Simulation summary

| Formula | Symmetry | Case | Functional | Remark | Result |
|---|---|---|---|---|---|
| La$_{4}$Ge$_{2}$As | I$\bar{4}$2d | Si on the Ge site, site fraction 1/8 | LDA | - | near-Fermi-level density of states (DOS, window half-width ≈ 0.4 eV) 0.692 states/eV per atom |
| Nb$_{4}$Mo$_{3}$Fe | Pmmm | W on the Mo site (14-fold site), site fraction 1/12 | PBEsol | - | near-Fermi-level density of states (DOS, window half-width ≈ 0.4 eV) 0.702 states/eV per atom; degree of spin polarisation around E$_{F}$ 7.11 %; largest local spin magnetic moment μ$_{spin}$ 0.529 Bohr magnetons |
| post-perovskite CaIrO$_{3}$ | - | - | r2SCAN | - | near-Fermi-level density of states (DOS, window half-width ≈ 0.4 eV) 0.307 states/eV per atom; degree of spin polarisation around E$_{F}$ -46.40 %; largest local spin magnetic moment μ$_{spin}$ 0.616 Bohr magnetons |
| Nb$_{6}$MnRh | Pm$\bar{3}$ | neutral Rh-site vacancy, 32-atom host supercell | PBEsol | - | near-Fermi-level density of states (DOS, window half-width ≈ 0.4 eV) 1.058 states/eV per atom |
| HfWSi | Pnma | Bi on the Si site, site fraction 1/8 | LDA | - | near-Fermi-level density of states (DOS, window half-width ≈ 0.4 eV) 0.466 states/eV per atom |
| RuSn$_{2}$ | I4/mcm | - | r2SCAN | - | near-Fermi-level density of states (DOS, window half-width ≈ 0.4 eV) 0.616 states/eV per atom |
| CaCoGa4 | Pmma | neutral Ca vacancy, 24-atom cell | PBEsol | - | near-Fermi-level density of states (DOS, window half-width ≈ 0.4 eV) 0.452 states/eV per atom |
| VZn$_{3}$Ga$_{3}$ | R$\bar{3}$m | Ni on the Zn site, site fraction 1/12 | BLYP | - | near-Fermi-level density of states (DOS, window half-width ≈ 0.4 eV) 0.279 states/eV per atom |
| Zr$_{2}$AlC | R$\bar{3}$m | neutral Al-site vacancy, 28-atom host supercell | PBEsol | - | near-Fermi-level density of states (DOS, window half-width ≈ 0.4 eV) 0.453 states/eV per atom |
| CaCo$_{2}$SiGe | I4mm | neutral Ca-site vacancy, 25-atom host supercell | PBEsol | - | near-Fermi-level density of states (DOS, window half-width ≈ 0.4 eV) 0.540 states/eV per atom |
| Cr$_{5}$B$_{2}$Ge | I4/mcm | neutral C interstitial, 32-atom host supercell | r2SCAN | - | near-Fermi-level density of states (DOS, window half-width ≈ 0.4 eV) 0.900 states/eV per atom |
| RhPtAg | P2/m | - | r2SCAN | - | near-Fermi-level density of states (DOS, window half-width ≈ 0.4 eV) 1.185 states/eV per atom |
| Ta$_{3}$VCo$_{2}$ | Fmm2 | - | HSEsol | - | near-Fermi-level density of states (DOS, window half-width ≈ 0.4 eV) 0.626 states/eV per atom; ΔE$_{mix}$ vs. I4/mcm Ta$_{2}$Co and I4/mcm V$_{2}$Co 34.92 meV/atom |
| Fr$_{2}$AgF$_{6}$ | Fm$\bar{3}$m | - | HSE06 | doubtful: the average over energy may be far from the value at the Fermi level itself, and can even change the other way | near-Fermi-level density of states (DOS, window half-width ≈ 0.4 eV) 0.601 states/eV per atom |
| PdIn$_{3}$ | Cmcm | - | r2SCAN | - | near-Fermi-level density of states (DOS, window half-width ≈ 0.4 eV) 0.326 states/eV per atom |
| HfZr$_{12}$Al$_{3}$ | P4/mmm | neutral Al-site vacancy (site 2 of 2), 32-atom host supercell | r2SCAN | - | near-Fermi-level density of states (DOS, window half-width ≈ 0.4 eV) 1.041 states/eV per atom |